Simulation summary

Cu2 Ge1 Mg1 Te4 [#82]
functional: r²SCAN+rVV10
formation energy from the elements: -0.30 eV atom⁻¹

Cu2 Pb1 S4 Si1 [#121]
functional: r2SCAN
formation energy from the elements: -0.55 eV atom⁻¹

BaMgGa2C6 [P6mm]
functional: r2SCAN
formation energy from the elements: -0.14 eV atom⁻¹

As1 Rh1 Th1 [#62]
functional: r2SCAN
formation energy from the elements: -1.31 eV atom⁻¹